crystal, case, method, remark, "E_t − E_v (+2/+1), In0.5Ga0.5As [eV]", "E_t − E_v (+1/0), In0.5Ga0.5As [eV]"
a Ga dangling bond (backed by two As and one O) with Si in place of the Ga near the interface of Al2O3 on cation-terminated In0.5Ga0.5As(001), "0.3 Å into the In0.5Ga0.5As from interface 2, the lower cation-terminated (001) face of In0.5Ga0.5As against Al2O3", TASK, one site in one model; the same calculation in HSE06 missed its lab check, 0.14, 0.66